Relaxed structures from a DFT study of Ta on Si's site at the threading edge (a-type) dislocation in SiC (P63mc)

They can include metastable forms and reference structures, such as a clean host or a free molecule. Learned potentials proposed many of the starting structures, and made any amorphous part.

The defect in the perfect supercell (C240Si239Ta, charge -1), relaxed in r2SCAN:
480
Lattice="15.3883 -15.992 0 15.3883 15.992 0 0 0 10.0766" pbc="T T T"
Si 13.828 -13.311 0.004
Si 16.958 -13.262 0.004
Si 18.48 -10.634 0
Si 20.009 -7.985 -0.001
Si 6.154 -5.332 0
Si 9.231 -5.328 -0.001
Si 7.693 -2.664 0
Si 10.771 -2.664 -0.001
Si 13.849 -2.664 -0.001
Si 3.083 -0.01 0.021
Si 6.168 0.001 0.002
Si 9.237 0 0
Si 12.312 0 -0.001
Si 15.388 0.001 -0.001
Si 27.676 0.011 0.003
Si 4.622 2.667 -0.001
Si 7.696 2.664 0
Si 10.772 2.664 -0.001
Si 13.85 2.664 -0.001
Si 6.157 5.333 -0.001
Si 9.232 5.327 -0.001
Si 12.31 5.327 -0.001
Si 15.389 5.328 -0.001
Si 18.467 5.329 -0.001
Si 7.694 7.997 -0.001
Si 10.766 7.986 -0.001
Si 13.848 7.99 -0.001
Si 16.929 7.992 0
Si 20.007 7.991 0
Si 12.295 10.635 0.001
Si 18.472 10.648 0.002
Si 15.39 10.654 -0.001
Si 13.811 13.267 0.003
Si 16.938 13.324 0.021
C 13.844 -13.317 1.89
C 16.928 -13.317 1.893
C 12.308 -10.653 1.887
C 15.388 -10.653 1.885
C 18.469 -10.649 1.888
C 7.695 -7.997 1.888
C 10.771 -7.992 1.887
C 13.849 -7.99 1.887
C 16.927 -7.989 1.887
C 20.006 -7.99 1.888
C 6.158 -5.333 1.888
C 9.234 -5.33 1.888
C 12.311 -5.328 1.888
C 15.388 -5.326 1.887
C 18.465 -5.327 1.887
C 21.542 -5.328 1.888
C 24.617 -5.333 1.887
C 4.618 -2.667 1.888
C 7.697 -2.666 1.889
C 10.773 -2.664 1.888
C 13.85 -2.663 1.888
C 16.926 -2.663 1.888
C 20.003 -2.664 1.887
C 23.079 -2.666 1.887
C 26.154 -2.669 1.885
C 3.097 0.008 1.903
C 6.165 -0.001 1.89
C 9.238 0 1.889
C 12.313 0 1.888
C 15.389 0.001 1.888
C 18.465 0.001 1.888
C 21.54 0 1.887
C 24.614 -0.001 1.887
C 27.689 0 1.89
C 4.619 2.672 1.888
C 7.695 2.665 1.889
C 10.772 2.664 1.888
C 13.85 2.665 1.888
C 16.927 2.665 1.888
C 20.005 2.665 1.887
C 23.082 2.665 1.887
C 26.159 2.666 1.886
C 6.156 5.334 1.888
C 9.232 5.329 1.888
C 12.31 5.328 1.888
C 15.388 5.328 1.888
C 18.467 5.329 1.888
C 21.545 5.328 1.888
C 24.622 5.332 1.887
C 7.693 7.996 1.888
C 10.768 7.991 1.888
C 13.847 7.991 1.888
C 16.928 7.992 1.889
C 20.008 7.991 1.889
C 12.303 10.652 1.889
C 15.384 10.654 1.888
C 18.471 10.651 1.89
C 13.842 13.321 1.893
C 16.93 13.305 1.903
C 15.381 -15.987 1.969
Si 15.378 -14.222 2.526
Si 13.849 -11.545 2.515
Si 16.928 -11.541 2.518
Si 9.234 -8.884 2.518
Si 12.31 -8.881 2.518
Si 15.389 -8.881 2.518
Si 18.466 -8.878 2.52
Si 21.543 -8.883 2.519
Si 7.694 -6.218 2.519
Si 10.771 -6.217 2.518
Si 13.849 -6.216 2.518
Si 16.927 -6.215 2.518
Si 20.004 -6.216 2.519
Si 23.08 -6.219 2.518
Si 6.155 -3.554 2.518
Si 9.232 -3.553 2.519
Si 12.31 -3.552 2.519
Si 15.388 -3.551 2.519
Si 18.465 -3.552 2.518
Si 21.542 -3.553 2.518
Si 24.619 -3.556 2.518
Si 1.532 -0.885 2.479
Si 4.622 -0.885 2.522
Si 7.697 -0.889 2.519
Si 10.773 -0.888 2.519
Si 13.85 -0.887 2.519
Si 16.927 -0.887 2.519
Si 20.004 -0.887 2.518
Si 23.08 -0.889 2.518
Si 26.157 -0.89 2.515
Si 29.239 -0.876 2.526
Si 3.082 1.777 2.522
Si 6.152 1.775 2.519
Si 9.232 1.776 2.519
Si 12.31 1.777 2.519
Si 15.388 1.777 2.519
Si 18.466 1.777 2.518
Si 21.544 1.777 2.518
Si 24.623 1.776 2.517
Si 27.702 1.775 2.517
Si 4.616 4.445 2.517
Si 7.692 4.441 2.519
Si 10.77 4.441 2.519
Si 13.849 4.442 2.519
Si 16.927 4.442 2.518
Si 20.006 4.442 2.518
Si 23.085 4.441 2.518
Si 26.162 4.442 2.517
Si 9.23 7.105 2.519
Si 12.309 7.105 2.519
Si 15.388 7.107 2.519
Si 18.467 7.107 2.519
Si 21.545 7.106 2.519
Si 10.767 9.769 2.52
Si 13.848 9.77 2.517
Si 16.927 9.774 2.519
Si 20.007 9.77 2.519
Si 12.305 12.432 2.518
Si 15.391 12.433 2.522
Si 18.466 12.43 2.522
C 15.394 -14.209 4.431
C 13.851 -11.542 4.409
C 16.929 -11.536 4.409
C 9.235 -8.885 4.413
C 12.311 -8.88 4.412
C 15.388 -8.877 4.412
C 18.466 -8.876 4.413
C 21.542 -8.883 4.414
C 7.697 -6.221 4.414
C 10.773 -6.217 4.413
C 13.85 -6.215 4.413
C 16.927 -6.214 4.413
C 20.003 -6.215 4.413
C 23.079 -6.22 4.413
C 6.162 -3.558 4.413
C 9.236 -3.554 4.414
C 12.312 -3.552 4.413
C 15.388 -3.551 4.413
C 18.465 -3.551 4.413
C 21.541 -3.553 4.413
C 24.616 -3.557 4.412
C 1.556 -0.9 4.42
C 4.63 -0.896 4.413
C 7.7 -0.89 4.414
C 10.774 -0.888 4.414
C 13.85 -0.887 4.413
C 16.927 -0.887 4.413
C 20.003 -0.887 4.413
C 23.079 -0.889 4.412
C 26.155 -0.893 4.409
C 29.236 -0.897 4.431
C 3.08 1.779 4.415
C 6.156 1.776 4.415
C 9.234 1.777 4.414
C 12.311 1.777 4.414
C 15.389 1.777 4.414
C 18.466 1.777 4.413
C 21.544 1.777 4.413
C 24.622 1.776 4.412
C 27.702 1.775 4.413
C 4.616 4.445 4.414
C 7.693 4.441 4.414
C 10.771 4.441 4.414
C 13.849 4.441 4.414
C 16.928 4.442 4.413
C 20.006 4.441 4.413
C 23.084 4.441 4.413
C 26.162 4.442 4.412
C 9.23 7.105 4.414
C 12.309 7.105 4.414
C 15.388 7.106 4.414
C 18.467 7.106 4.414
C 21.547 7.105 4.414
C 10.766 9.767 4.413
C 13.848 9.77 4.414
C 16.928 9.77 4.415
C 20.009 9.767 4.414
C 12.301 12.429 4.409
C 15.388 12.434 4.415
C 18.479 12.428 4.413
Si 13.854 -13.322 5.034
Si 16.931 -13.315 5.031
Si 12.313 -10.659 5.035
Si 15.39 -10.656 5.036
Si 18.466 -10.655 5.036
Si 7.696 -7.997 5.037
Si 10.773 -7.994 5.037
Si 13.85 -7.992 5.036
Si 16.927 -7.992 5.037
Si 20.004 -7.992 5.037
Si 6.157 -5.332 5.037
Si 9.233 -5.33 5.037
Si 12.311 -5.329 5.037
Si 15.388 -5.328 5.037
Si 18.465 -5.328 5.037
Si 21.542 -5.329 5.037
Si 24.618 -5.333 5.037
Si 4.622 -2.669 5.038
Si 7.695 -2.666 5.038
Si 10.772 -2.665 5.037
Si 13.849 -2.664 5.037
Si 16.927 -2.663 5.037
Si 20.004 -2.664 5.037
Si 23.081 -2.666 5.036
Si 26.157 -2.669 5.036
Si 0.014 -0.009 5.046
Si 3.085 -0.009 5.029
Si 6.158 -0.003 5.039
Si 9.234 -0.001 5.038
Si 12.311 0 5.037
Si 15.388 0.001 5.037
Si 18.466 0.001 5.037
Si 21.543 0 5.037
Si 24.621 -0.003 5.035
Si 27.698 -0.006 5.034
Si 4.614 2.664 5.04
Si 7.692 2.664 5.038
Si 10.771 2.665 5.038
Si 13.849 2.666 5.037
Si 16.928 2.666 5.037
Si 20.006 2.665 5.037
Si 23.086 2.664 5.036
Si 26.165 2.663 5.037
Si 6.153 5.331 5.038
Si 9.23 5.329 5.037
Si 12.309 5.33 5.038
Si 15.388 5.331 5.037
Si 18.467 5.331 5.037
Si 21.546 5.329 5.037
Si 24.625 5.33 5.036
Si 7.692 7.995 5.037
Si 10.768 7.993 5.037
Si 13.848 7.995 5.038
Si 16.928 7.996 5.038
Si 20.008 7.994 5.038
Si 12.306 10.656 5.036
Si 15.389 10.662 5.04
Si 18.47 10.659 5.039
Si 13.842 13.316 5.031
Si 16.939 13.323 5.029
C 13.847 -13.31 6.915
C 16.935 -13.3 6.908
C 12.309 -10.654 6.923
C 15.389 -10.653 6.924
C 18.47 -10.648 6.923
C 7.695 -7.997 6.926
C 10.771 -7.992 6.925
C 13.849 -7.99 6.925
C 16.927 -7.989 6.925
C 20.006 -7.989 6.925
C 6.157 -5.333 6.926
C 9.233 -5.329 6.926
C 12.311 -5.327 6.926
C 15.388 -5.327 6.925
C 18.465 -5.327 6.925
C 21.542 -5.328 6.925
C 24.617 -5.334 6.926
C 4.62 -2.668 6.924
C 7.696 -2.666 6.926
C 10.773 -2.664 6.926
C 13.85 -2.663 6.926
C 16.926 -2.663 6.926
C 20.003 -2.664 6.925
C 23.079 -2.666 6.925
C 26.155 -2.67 6.924
C 3.098 -0.003 6.911
C 6.163 0 6.927
C 9.237 0 6.926
C 12.312 0 6.926
C 15.388 0.001 6.926
C 18.465 0.001 6.926
C 21.54 0 6.925
C 24.615 -0.002 6.923
C 27.684 -0.007 6.915
C 4.619 2.668 6.93
C 7.696 2.665 6.926
C 10.773 2.664 6.926
C 13.85 2.665 6.926
C 16.927 2.665 6.926
C 20.005 2.665 6.926
C 23.082 2.665 6.925
C 26.16 2.666 6.926
C 6.156 5.333 6.927
C 9.232 5.328 6.926
C 12.31 5.328 6.926
C 15.388 5.328 6.926
C 18.467 5.329 6.926
C 21.545 5.329 6.926
C 24.622 5.331 6.925
C 7.693 7.996 6.926
C 10.768 7.99 6.925
C 13.848 7.991 6.927
C 16.928 7.992 6.926
C 20.007 7.991 6.926
C 12.303 10.65 6.924
C 15.387 10.655 6.93
C 18.47 10.653 6.927
C 13.831 13.306 6.908
C 16.939 13.309 6.911
C 0.003 -0.001 6.983
Si 1.589 0.919 7.529
Si 15.387 14.157 7.529
Si 12.31 -12.43 7.559
Si 15.39 -12.434 7.555
Si 18.472 -12.424 7.559
Si 10.772 -9.769 7.556
Si 13.85 -9.769 7.556
Si 16.928 -9.767 7.556
Si 20.007 -9.765 7.557
Si 9.232 -7.105 7.557
Si 12.31 -7.105 7.556
Si 15.388 -7.104 7.556
Si 18.466 -7.104 7.557
Si 21.544 -7.104 7.557
Si 4.616 -4.443 7.559
Si 7.693 -4.441 7.558
Si 10.771 -4.441 7.557
Si 13.849 -4.44 7.557
Si 16.927 -4.44 7.557
Si 20.004 -4.44 7.557
Si 23.081 -4.442 7.557
Si 26.157 -4.446 7.556
Si 3.075 -1.776 7.554
Si 6.154 -1.777 7.559
Si 9.233 -1.777 7.558
Si 12.31 -1.776 7.557
Si 15.388 -1.776 7.557
Si 18.465 -1.776 7.557
Si 21.542 -1.776 7.556
Si 24.619 -1.778 7.556
Si 27.697 -1.781 7.555
Si 4.624 0.887 7.567
Si 7.697 0.887 7.559
Si 10.773 0.888 7.558
Si 13.85 0.889 7.557
Si 16.927 0.889 7.557
Si 20.004 0.888 7.557
Si 23.08 0.887 7.556
Si 26.154 0.886 7.559
Si 29.2 0.91 7.553
Si 6.156 3.554 7.559
Si 9.232 3.552 7.558
Si 12.31 3.553 7.558
Si 15.388 3.553 7.557
Si 18.466 3.553 7.557
Si 21.545 3.553 7.557
Si 24.623 3.553 7.557
Si 7.694 6.219 7.558
Si 10.769 6.215 7.558
Si 13.849 6.217 7.558
Si 16.928 6.218 7.558
Si 20.007 6.217 7.558
Si 23.084 6.219 7.557
Si 9.231 8.882 7.557
Si 12.306 8.877 7.557
Si 15.388 8.881 7.559
Si 18.468 8.88 7.559
Si 21.544 8.884 7.558
Si 13.841 11.536 7.559
Si 16.932 11.542 7.567
C 3.085 -1.782 9.441
C 24.613 -1.779 9.45
C 1.729 1.039 9.371
C 29.101 0.968 9.407
C 15.355 13.974 9.372
C 12.295 -12.407 9.45
C 15.385 -12.426 9.451
C 18.494 -12.387 9.453
C 10.765 -9.761 9.45
C 13.847 -9.762 9.45
C 16.929 -9.761 9.451
C 20.016 -9.753 9.451
C 9.231 -7.103 9.451
C 12.309 -7.102 9.451
C 15.388 -7.101 9.451
C 18.467 -7.101 9.451
C 21.547 -7.1 9.451
C 4.619 -4.447 9.453
C 7.695 -4.442 9.453
C 10.772 -4.44 9.452
C 13.849 -4.439 9.451
C 16.926 -4.439 9.451
C 20.004 -4.439 9.451
C 23.08 -4.441 9.451
C 26.154 -4.449 9.451
C 6.16 -1.777 9.453
C 9.236 -1.777 9.452
C 12.312 -1.776 9.452
C 15.388 -1.775 9.452
C 18.464 -1.776 9.451
C 21.54 -1.776 9.451
C 27.689 -1.78 9.451
C 4.645 0.886 9.46
C 7.707 0.889 9.453
C 10.777 0.888 9.452
C 13.851 0.888 9.452
C 16.926 0.888 9.452
C 20 0.888 9.451
C 23.069 0.888 9.45
C 26.127 0.887 9.45
C 6.163 3.558 9.453
C 9.235 3.552 9.452
C 12.312 3.551 9.452
C 15.388 3.551 9.452
C 18.465 3.552 9.452
C 21.542 3.552 9.451
C 24.617 3.557 9.451
C 7.696 6.22 9.452
C 10.769 6.211 9.452
C 13.849 6.213 9.452
C 16.928 6.214 9.452
C 20.007 6.213 9.452
C 23.081 6.22 9.451
C 9.231 8.881 9.452
C 12.3 8.863 9.451
C 15.388 8.873 9.453
C 18.472 8.87 9.453
C 21.545 8.882 9.452
C 13.821 11.499 9.453
C 16.944 11.524 9.46
Ta 0.113 -0.065 9.914
Si 15.386 -10.653 10.073
Si 12.304 -10.646 10.074
Si 7.694 -7.995 10.075
Si 10.768 -7.989 10.075
Si 13.848 -7.99 10.075
Si 16.927 -7.989 10.075
Si 12.309 -5.328 10.075
Si 15.387 -5.327 10.075
Si 18.465 -5.327 10.075
Si 21.544 -5.327 10.075
Si 24.618 -5.333 10.075
Si 4.616 -2.666 10.074
Si 16.926 -2.663 10.075
Si 20.003 -2.664 10.075
Si 23.08 -2.665 10.075
Si 26.154 -2.667 10.073
Si 18.464 0.001 10.075
Si 21.538 0 10.075
Si 24.606 -0.001 10.074
Si 16.927 2.665 10.075
Si 20.004 2.665 10.075
Si 23.081 2.665 10.074
Si 26.159 2.667 10.072
Si 21.545 5.329 10.075
Si 24.62 5.332 10.074

The defect in the perfect supercell (C240Si239Ta, charge -1, net moment 2 μB), relaxed in r2SCAN:
480
Lattice="15.3883 -15.992 0 15.3883 15.992 0 0 0 10.0766" pbc="T T T"
Si 16.927 -13.319 0.039
Si 3.086 -0.006 0.041
Si 15.381 15.986 0.041
C 13.848 -13.327 1.886
C 16.927 -13.301 1.924
C 12.311 -10.66 1.887
C 15.385 -10.652 1.883
C 18.47 -10.652 1.883
C 7.696 -7.999 1.887
C 10.773 -7.996 1.887
C 13.848 -7.99 1.886
C 16.927 -7.99 1.885
C 20.006 -7.99 1.886
C 6.159 -5.336 1.887
C 9.235 -5.332 1.886
C 12.311 -5.328 1.886
C 15.388 -5.327 1.886
C 18.466 -5.327 1.886
C 21.543 -5.328 1.886
C 24.619 -5.332 1.886
C 4.623 -2.674 1.883
C 7.699 -2.668 1.886
C 10.774 -2.665 1.886
C 13.851 -2.663 1.886
C 16.927 -2.663 1.886
C 20.004 -2.663 1.886
C 23.08 -2.665 1.886
C 26.155 -2.668 1.886
C 3.1 -0.014 1.925
C 6.165 -0.002 1.883
C 9.239 -0.001 1.886
C 12.314 0.001 1.886
C 15.389 0.001 1.886
C 18.465 0.001 1.886
C 21.541 0.001 1.886
C 24.616 -0.001 1.886
C 27.689 -0.002 1.883
C 30.754 -0.014 1.925
C 4.618 2.665 1.886
C 7.695 2.664 1.888
C 10.773 2.665 1.887
C 13.85 2.666 1.887
C 16.927 2.666 1.887
C 20.004 2.666 1.887
C 23.081 2.665 1.887
C 26.159 2.664 1.888
C 6.155 5.332 1.887
C 9.232 5.329 1.887
C 12.31 5.33 1.887
C 15.388 5.33 1.887
C 18.466 5.33 1.887
C 21.544 5.33 1.887
C 24.622 5.329 1.887
C 7.693 7.996 1.887
C 10.77 7.993 1.887
C 13.849 7.994 1.887
C 16.927 7.995 1.887
C 20.006 7.994 1.887
C 12.307 10.656 1.887
C 15.387 10.659 1.888
C 18.467 10.659 1.888
C 13.843 13.318 1.883
C 16.927 13.324 1.886
Si 15.387 -14.215 2.527
Si 13.853 -11.551 2.518
Si 16.927 -11.529 2.524
Si 9.235 -8.886 2.518
Si 12.312 -8.885 2.518
Si 15.387 -8.88 2.516
Si 18.467 -8.88 2.516
Si 21.542 -8.885 2.518
Si 7.697 -6.222 2.518
Si 10.774 -6.22 2.517
Si 13.849 -6.217 2.517
Si 16.927 -6.217 2.517
Si 20.005 -6.217 2.517
Si 23.081 -6.22 2.517
Si 6.159 -3.558 2.517
Si 9.235 -3.555 2.517
Si 12.312 -3.553 2.517
Si 15.389 -3.552 2.517
Si 18.466 -3.552 2.517
Si 21.543 -3.553 2.517
Si 24.619 -3.555 2.517
Si 1.539 -0.891 2.527
Si 4.635 -0.9 2.525
Si 7.699 -0.89 2.517
Si 10.774 -0.888 2.518
Si 13.851 -0.887 2.517
Si 16.927 -0.887 2.517
Si 20.004 -0.887 2.517
Si 23.08 -0.888 2.518
Si 26.155 -0.89 2.517
Si 29.22 -0.9 2.525
Si 3.079 1.777 2.527
Si 6.153 1.774 2.518
Si 9.232 1.776 2.518
Si 12.311 1.777 2.518
Si 15.388 1.778 2.518
Si 18.466 1.778 2.518
Si 21.544 1.777 2.518
Si 24.622 1.776 2.518
Si 27.701 1.774 2.518
Si 4.613 4.441 2.518
Si 7.692 4.44 2.518
Si 10.771 4.441 2.518
Si 13.849 4.443 2.518
Si 16.927 4.443 2.518
Si 20.005 4.443 2.518
Si 23.084 4.442 2.518
Si 26.163 4.44 2.518
Si 9.231 7.106 2.518
Si 12.309 7.107 2.518
Si 15.388 7.108 2.518
Si 18.466 7.108 2.518
Si 21.545 7.107 2.518
Si 10.769 9.77 2.518
Si 13.848 9.772 2.518
Si 16.927 9.774 2.519
Si 20.006 9.772 2.518
Si 12.307 12.434 2.517
Si 15.387 12.44 2.518
Si 18.467 12.44 2.518
C 15.387 -14.215 4.42
C 13.852 -11.548 4.414
C 16.927 -11.514 4.401
C 9.236 -8.887 4.412
C 12.312 -8.883 4.412
C 15.386 -8.872 4.41
C 18.468 -8.872 4.41
C 21.542 -8.883 4.412
C 7.699 -6.224 4.412
C 10.775 -6.22 4.412
C 13.849 -6.213 4.411
C 16.927 -6.212 4.411
C 20.005 -6.213 4.411
C 23.08 -6.22 4.412
C 6.165 -3.564 4.411
C 9.239 -3.557 4.411
C 12.313 -3.552 4.412
C 15.389 -3.55 4.411
C 18.465 -3.55 4.411
C 21.541 -3.552 4.412
C 24.615 -3.557 4.411
C 1.539 -0.891 4.42
C 4.647 -0.907 4.402
C 7.707 -0.893 4.411
C 10.778 -0.889 4.412
C 13.852 -0.887 4.412
C 16.927 -0.886 4.412
C 20.002 -0.887 4.412
C 23.076 -0.889 4.412
C 26.148 -0.893 4.411
C 29.207 -0.907 4.402
C 3.079 1.777 4.42
C 6.157 1.773 4.414
C 9.235 1.776 4.413
C 12.312 1.777 4.412
C 15.389 1.778 4.412
C 18.465 1.778 4.412
C 21.542 1.777 4.412
C 24.619 1.776 4.413
C 27.698 1.773 4.414
C 4.615 4.444 4.414
C 7.693 4.441 4.413
C 10.771 4.441 4.413
C 13.85 4.442 4.413
C 16.927 4.442 4.413
C 20.005 4.442 4.413
C 23.083 4.442 4.413
C 26.161 4.441 4.413
C 9.23 7.105 4.412
C 12.309 7.106 4.413
C 15.388 7.107 4.413
C 18.466 7.107 4.413
C 21.545 7.106 4.413
C 10.767 9.768 4.412
C 13.847 9.77 4.413
C 16.927 9.772 4.413
C 20.007 9.77 4.413
C 12.301 12.429 4.411
C 15.385 12.437 4.414
C 18.469 12.437 4.414
Si 13.854 -13.329 5.043
Si 16.927 -13.296 5.022
Si 12.314 -10.662 5.037
Si 15.388 -10.649 5.039
Si 18.467 -10.649 5.039
Si 7.698 -7.999 5.037
Si 10.775 -7.997 5.036
Si 13.849 -7.99 5.036
Si 16.927 -7.99 5.035
Si 20.006 -7.99 5.036
Si 6.161 -5.336 5.037
Si 9.236 -5.333 5.036
Si 12.312 -5.328 5.036
Si 15.389 -5.327 5.035
Si 18.466 -5.327 5.035
Si 21.543 -5.328 5.036
Si 24.618 -5.333 5.036
Si 4.627 -2.674 5.039
Si 7.7 -2.669 5.035
Si 10.775 -2.665 5.036
Si 13.851 -2.664 5.036
Si 16.927 -2.663 5.035
Si 20.004 -2.664 5.036
Si 23.08 -2.665 5.036
Si 26.154 -2.669 5.035
Si 3.105 -0.016 5.023
Si 6.167 -0.006 5.039
Si 9.239 -0.002 5.037
Si 12.313 0 5.036
Si 15.389 0.001 5.036
Si 18.465 0.001 5.036
Si 21.541 0.001 5.036
Si 24.615 -0.002 5.037
Si 27.688 -0.006 5.039
Si 30.749 -0.016 5.023
Si 4.613 2.663 5.043
Si 7.692 2.663 5.037
Si 10.771 2.665 5.037
Si 13.85 2.666 5.036
Si 16.927 2.666 5.036
Si 20.005 2.666 5.036
Si 23.083 2.665 5.037
Si 26.163 2.663 5.037
Si 6.152 5.33 5.037
Si 9.23 5.328 5.037
Si 12.309 5.33 5.037
Si 15.388 5.331 5.037
Si 18.466 5.331 5.037
Si 21.545 5.33 5.037
Si 24.625 5.328 5.037
Si 7.692 7.995 5.036
Si 10.768 7.993 5.037
Si 13.848 7.996 5.037
Si 16.927 7.997 5.037
Si 20.006 7.996 5.037
Si 12.305 10.656 5.037
Si 15.387 10.662 5.038
Si 18.467 10.662 5.038
Si 13.839 13.318 5.039
Si 16.927 13.33 5.043
C 13.846 -13.325 6.929
C 16.927 -13.169 6.869
C 12.308 -10.658 6.926
C 15.372 -10.622 6.926
C 18.482 -10.622 6.926
C 7.698 -8.002 6.925
C 10.772 -7.995 6.925
C 13.843 -7.981 6.924
C 16.927 -7.983 6.923
C 20.012 -7.981 6.924
C 6.165 -5.346 6.925
C 9.237 -5.334 6.925
C 12.31 -5.325 6.924
C 15.388 -5.324 6.924
C 18.466 -5.324 6.924
C 21.544 -5.325 6.924
C 24.617 -5.334 6.925
C 4.642 -2.701 6.926
C 7.705 -2.672 6.924
C 10.777 -2.665 6.924
C 13.851 -2.663 6.924
C 16.927 -2.662 6.924
C 20.003 -2.663 6.924
C 23.078 -2.665 6.924
C 26.149 -2.672 6.924
C 3.216 -0.08 6.87
C 30.638 -0.08 6.87
C 6.198 -0.006 6.926
C 9.25 0 6.925
C 12.318 0.001 6.925
C 15.39 0.002 6.925
C 18.464 0.002 6.925
C 21.537 0.001 6.925
C 24.604 0 6.925
C 27.656 -0.006 6.927
C 4.62 2.667 6.929
C 7.699 2.665 6.926
C 10.775 2.665 6.925
C 13.851 2.666 6.925
C 16.927 2.666 6.925
C 20.003 2.666 6.925
C 23.079 2.665 6.925
C 26.155 2.665 6.926
C 6.158 5.334 6.926
C 9.233 5.329 6.925
C 12.311 5.329 6.925
C 15.389 5.329 6.925
C 18.466 5.329 6.925
C 21.544 5.329 6.925
C 24.621 5.329 6.925
C 7.694 7.997 6.925
C 10.768 7.99 6.925
C 13.848 7.992 6.926
C 16.927 7.993 6.926
C 20.006 7.992 6.926
C 12.301 10.646 6.925
C 15.386 10.655 6.926
C 18.468 10.655 6.926
C 13.824 13.291 6.926
C 16.927 13.321 6.929
Si 15.383 -12.403 7.546
Si 18.471 -12.403 7.546
Si 3.106 -1.801 7.547
Si 4.652 0.875 7.547
Si 29.203 0.875 7.547
Si 15.36 14.191 7.547
Si 12.311 -12.439 7.557
Si 10.772 -9.773 7.556
Si 13.842 -9.756 7.556
Si 16.927 -9.76 7.555
Si 20.012 -9.756 7.556
Si 9.235 -7.11 7.556
Si 12.308 -7.101 7.555
Si 15.387 -7.102 7.554
Si 18.468 -7.102 7.554
Si 21.546 -7.101 7.555
Si 4.628 -4.459 7.557
Si 7.698 -4.447 7.555
Si 10.773 -4.44 7.555
Si 13.849 -4.439 7.555
Si 16.927 -4.439 7.555
Si 20.005 -4.439 7.555
Si 23.082 -4.44 7.555
Si 26.157 -4.447 7.555
Si 6.167 -1.784 7.555
Si 9.238 -1.777 7.555
Si 12.313 -1.776 7.555
Si 15.389 -1.775 7.555
Si 18.465 -1.775 7.555
Si 21.541 -1.776 7.555
Si 24.617 -1.777 7.555
Si 27.688 -1.784 7.555
Ta 1.54 0.886 7.633
Si 7.713 0.886 7.557
Si 10.779 0.888 7.556
Si 13.852 0.889 7.556
Si 16.927 0.889 7.556
Si 20.002 0.889 7.556
Si 23.075 0.888 7.556
Si 26.142 0.886 7.557
Si 6.155 3.553 7.557
Si 9.233 3.553 7.556
Si 12.311 3.554 7.556
Si 15.389 3.554 7.556
Si 18.466 3.554 7.556
Si 21.543 3.553 7.556
Si 24.621 3.553 7.556
Si 7.694 6.219 7.556
Si 10.77 6.216 7.556
Si 13.849 6.218 7.556
Si 16.927 6.219 7.556
Si 20.005 6.218 7.556
Si 23.085 6.216 7.556
Si 9.232 8.882 7.556
Si 12.306 8.877 7.556
Si 15.388 8.882 7.556
Si 18.467 8.882 7.556
Si 21.548 8.877 7.556
Si 13.838 11.533 7.557
Si 16.927 11.549 7.557
C 16.927 -9.767 9.45
C 15.387 -7.103 9.45
C 18.467 -7.104 9.45
C 13.849 -4.44 9.45
C 16.927 -4.44 9.45
C 20.005 -4.44 9.45
C 6.16 -1.781 9.45
C 9.236 -1.777 9.45
C 12.309 -12.438 9.452
C 15.39 -12.433 9.45
C 18.465 -12.433 9.45
C 10.771 -9.772 9.451
C 13.845 -9.766 9.45
C 20.009 -9.766 9.45
C 9.233 -7.109 9.451
C 12.309 -7.104 9.45
C 21.546 -7.104 9.45
C 4.62 -4.451 9.451
C 7.696 -4.445 9.45
C 10.772 -4.441 9.45
C 23.082 -4.441 9.45
C 26.158 -4.445 9.45
C 3.083 -1.78 9.451
C 12.312 -1.776 9.45
C 15.389 -1.775 9.45
C 18.465 -1.775 9.45
C 21.542 -1.776 9.45
C 24.618 -1.777 9.45
C 27.694 -1.781 9.45
C 4.621 0.884 9.451
C 7.702 0.889 9.451
C 10.777 0.889 9.451
C 13.852 0.889 9.451
C 16.927 0.889 9.45
C 20.003 0.889 9.451
C 23.078 0.889 9.451
C 26.152 0.889 9.451
C 29.234 0.884 9.451
C 6.157 3.554 9.452
C 9.235 3.553 9.451
C 12.312 3.553 9.451
C 15.389 3.553 9.451
C 18.466 3.553 9.451
C 21.542 3.553 9.451
C 24.62 3.553 9.451
C 7.696 6.22 9.451
C 10.772 6.217 9.451
C 13.849 6.217 9.451
C 16.927 6.217 9.451
C 20.005 6.217 9.451
C 23.083 6.217 9.451
C 9.233 8.883 9.451
C 12.309 8.879 9.451
C 15.388 8.881 9.451
C 18.466 8.881 9.451
C 21.546 8.879 9.451
C 13.846 11.541 9.451
C 16.927 11.546 9.452
C 15.383 14.212 9.451
C 1.539 0.887 9.686
Si 13.855 -13.33 10.071
Si 12.312 -10.662 10.075
Si 15.387 -10.659 10.071
Si 18.468 -10.659 10.071
Si 7.695 -7.999 10.075
Si 10.772 -7.996 10.074
Si 13.848 -7.993 10.074
Si 16.927 -7.994 10.073
Si 20.006 -7.993 10.074
Si 6.157 -5.334 10.075
Si 9.233 -5.332 10.074
Si 12.31 -5.329 10.074
Si 15.388 -5.329 10.073
Si 18.466 -5.329 10.073
Si 21.544 -5.329 10.074
Si 24.621 -5.332 10.074
Si 4.618 -2.67 10.071
Si 7.695 -2.667 10.074
Si 10.772 -2.665 10.074
Si 13.85 -2.664 10.074
Si 16.927 -2.664 10.074
Si 20.005 -2.664 10.074
Si 23.082 -2.665 10.074
Si 26.159 -2.667 10.074
Si 6.159 -0.001 10.071
Si 9.236 0 10.074
Si 12.312 0.001 10.074
Si 15.389 0.001 10.074
Si 18.465 0.001 10.074
Si 21.542 0.001 10.074
Si 24.619 0 10.075
Si 27.696 -0.001 10.072
Si 4.611 2.662 10.072
Si 7.693 2.665 10.075
Si 10.772 2.665 10.075
Si 13.85 2.666 10.074
Si 16.927 2.666 10.074
Si 20.005 2.666 10.075
Si 23.082 2.665 10.075
Si 26.161 2.665 10.075
Si 6.155 5.33 10.074
Si 9.232 5.329 10.075
Si 12.31 5.33 10.075
Si 15.388 5.331 10.075
Si 18.466 5.33 10.075
Si 21.544 5.33 10.075
Si 24.622 5.329 10.075
Si 7.694 7.996 10.074
Si 10.771 7.993 10.075
Si 13.849 7.995 10.075
Si 16.927 7.995 10.075
Si 20.005 7.995 10.075
Si 12.309 10.657 10.075
Si 15.388 10.661 10.075
Si 18.466 10.661 10.075
Si 13.848 13.322 10.072
Si 16.927 13.332 10.072
